With PBEsol on r²SCAN+rVV10 geometries, we obtain for a free-standing (111) film of 6 cation layers cut from cubic (fluorite, Fm-3m) CeO2 (1×2 cell, bare, doped with 2 Gd for Ce and 1 O vacancy per 102 Å² cell, dopants in the second cation layer) (remark: the same calculation in r2SCAN+rVV10 missed its lab check) a segregation energy (mid-film reference, negative values favorable) of -0.157 eV per Gd.